r2SCAN+rVV10 run on bare Rh(111), surface Rh atom (bonded to 9 Rh, and to Cl of the adsorbate; level with the adsorbate-free surface's top heavy atom; one of 6 alike) beside reacted SOCl2 (split into OS (on Rh) and 2 × Cl (on Rh)), coverage 1.01 per nm² (remark: other products may be lower) finished: minimum bond distance r_min(Rh–Rh) = 2.62 Å, longest Rh–Rh bond length = 2.75 Å, bond length between surface Rh and adsorbate Cl = 2.44 Å